1. tetragonal Ca₂Pt₃CuSn₄ (P-4m2): DFT (r2SCAN) width of hyperbolic range 0.00 eV, mean interband ε2 from 800 to 2500 nm 32
2. SrCo2Al9 (P6/mmm): DFT (r2SCAN) formation energy -0.40 eV/atom
3. tetragonal CaAg₄Zn₂ (I4/mmm): DFT (r2SCAN) plasma frequency 5.95 eV, rms Fermi velocity 8.27 ×10⁵ m/s, resistivity times mean free path 12.5 ×10⁻¹⁶ Ω m², lowest plasma frequency 5.81 eV, highest plasma frequency 6.21 eV, resistivity times mean free path along best axis 11.4 ×10⁻¹⁶ Ω m²
4. orthorhombic RbWSbO₆ (Ima2): DFT (r2SCAN) electron mass (along b) 1.7 m_e, electron mass (along a) 2.4 m_e, electron mass (along c) 2.6 m_e